We ran PET-MAD-S 1.6 (machine-learned potential) on In$_4$Al$_3$Sb$_2$As$_5$ (R3m) (remark: without LO-TO splitting) and found that its highest zone-center phonon frequency is 369 cm-1.
We ran GGA-PBEsol on Fe3Ni (P63/mmc) (at 8 GPa) and found that its lattice constant a is 4.835 Å, its lattice constant c is 3.882 Å, its density is 9.559 g/cm³, its mean distance to the nearest neighbour is 2.386 Å and its mean distance from the Fe site to its 12 nearest neighbours is 2.403 Å.